Calculated properties

Task: estimate the r2SCAN meta-GGA result for a neutral V_N center in Hf26Ta2Mo4C19N13 in P4/mmm, tetragonal.
Answer: net magnetic moment of the vacancy supercell relative to the pristine supercell 0.00 Bohr magnetons

Task: estimate the r2SCAN meta-GGA result for MgTaCN in P4/mmm, tetragonal.
Answer: formation energy per atom -0.8 eV atom⁻¹